A 2D form of Nb2SeS3Br4 (space group Cm) (number of layers: 3) was studied in rVV10, where its ionization potential equals 5.56 eV. Within PBE+D3(BJ), Zn substituting for Ga (site 2 of 4) in Ga4TeSe3 (space group P3m1) (1 in 16) is found to have a lattice constant a of 3.855 Å, a lattice constant c of 15.91 Å, a mean distance from the doped site to its 4 nearest neighbours of 2.553 Å and a change in volume per atom of -1.228 %.